Calculated properties

Calculations on an O atom (bonded to 1 In, 1 Ga and 2 Zn; 3.33 Å from the defect) at interstitial H (charge -1; as H on metal; nearest metals Zn at 1.6 Å, Zn at 1.7 Å, In at 3.2 Å, In at 3.4 Å and Zn at 3.4 Å) in low-density amorphous InGaZnO4 (5.53 g/cm³) with r2SCAN meta-GGA (remark: not checked against measurements; a learned potential made the glass; usually not the lowest form at this charge; without the cell's charged background, about 0.2 eV higher per unit of positive charge; with the core hole its sign may differ) yield an initial-state O 1s core-level binding energy shift relative to the O average in the defect-free film of 0.17 eV and an initial-state oxygen 1s core-electron binding energy minus that of the same atom without the defect of -0.33 eV.
With r2SCAN meta-GGA, we obtain for an O atom (bonded to 1 In and 3 Zn; 2.49 Å from the defect) at interstitial H (charge -1; as H on metal; nearest metals Zn at 1.6 Å, Zn at 1.8 Å, Zn at 1.8 Å, Zn at 2.5 Å and Zn at 3.3 Å) in indium zinc oxide (amorphous, 1 In per 3 Zn) (remark: not checked against measurements; a learned potential made the glass; usually not the lowest form at this charge; without the cell's charged background, about 0.2 eV higher per unit of positive charge; with the core hole its sign may differ) an initial-state O 1s core-level binding energy shift relative to the O average in the defect-free film of 0.01 eV and an initial-state oxygen 1s core-electron binding energy minus that of the same atom without the defect of -0.45 eV.